When SrSiO3 (Pna21) is calculated with LDA, the theoretical largest energy gap near the Fermi level is 4.229 eV and the theoretical occupied-unoccupied gap is 4.229 eV. When Ag<sub>2</sub>VAsO<sub>6</sub> (P-1) is calculated with HSE06, the theoretical largest energy gap near the Fermi level is 3.161 eV and the theoretical occupied-unoccupied gap is 3.161 eV. In experiments on undoped Ag2MnSnS4 (monoclinic), the band gap is 2.0 eV. We ran revPBE0 on Pb substituting for Sn in Ag2MnSnS4 (I-4) (1 in 4) and found that its theoretical largest energy gap near the Fermi level is 2.179 eV, its theoretical occupied-unoccupied gap is 2.179 eV, its cell spin magnetic moment is 0.000 μB and its maximum spin magnetic moment on a single atom is 4.493 μB. When In<sub>4</sub>Al<sub>3</sub>As<sub>4</sub>Sb<sub>3</sub> (Imm2) is calculated with HSE06, the theoretical largest energy gap near the Fermi level is 0.746 eV and the theoretical occupied-unoccupied gap is 0.746 eV. When a sheet of ScSe<sub>2</sub> is calculated with HISS, the theoretical largest energy gap near the Fermi level is 3.028 eV and the theoretical occupied-unoccupied gap is 3.028 eV. We ran RS-DDH on a neutral selenium monovacancy (V<sub>Se</sub>) (next to 3 Cd and 1 Zn) in ordered Cd<sub>0.75</sub>Zn<sub>0.25</sub>S<sub>0.25</sub>Se<sub>0.75</sub> (Amm2) (32-atom supercell) and found that its theoretical largest energy gap near the Fermi level is 2.373 eV and its theoretical occupied-unoccupied gap is 2.373 eV. We ran optB86b-vdW on Ruddlesden-Popper Ba2SnO4 (I4/mmm) and found that its theoretical largest energy gap near the Fermi level is 2.820 eV and its theoretical occupied-unoccupied gap is 2.820 eV. We ran DD-PBE0 on YAlO3 (Pnma) and found that its theoretical largest energy gap near the Fermi level is 8.307 eV and its theoretical occupied-unoccupied gap is 8.307 eV.